Calculated properties

## monoclinic hafnium(IV) oxide in P2_1/c, F(O)–V(O) center, lowest-energy configuration for each charge state
HSE06 hybrid DFT results
remark: the pair may not be bound; the supercell may bias an open shell's anisotropy; not checked against measurements
∂E^f/∂ε_biax, (001) plane, tensile ε > 0, q = +2, EF = VBM: 54 meV/%
dE^f/dε under [100] uniaxial tension, charge state +2, EF = EV: 69 meV/%